Computed values

Al_Hf–V_O pair at the 180° domain wall lying in the (010) plane of the polar o-phase (Pca2₁) of HfO2, wall: locally Pbca with tetragonal pattern reversed and polar layers in register, charge: +1, defect positions: (0, 0, 0) and (0.25, -0.25, -0.25) in nonpolar parent cell, site: O (CN 3), wall area per complex: 53 Å², wall motion: O crosses cation plane / PBEsol on r2SCAN+rVV10 geometries (remark: not checked against measurements; a well on the path isn't counted; uncorrected for its images' field, which can attract the wall) / highest overall energy barrier for domain-wall motion past the defect in the easier direction 0.988 eV / overall migration barrier of the domain wall past the defect in the harder direction 1.691 eV